DFT results

Si(nPr)Cl3 adsorbed on α-cristobalite SiO2(101) with 4.9 single silanols per nm² (coverage 0.61 per nm², intact) was studied in HSE06-D3//r²SCAN+rVV10 (remark: the same calculation in r2SCAN+rVV10 missed its lab check), where its E_ads (negative for stable adsorption) equals -0.71 eV.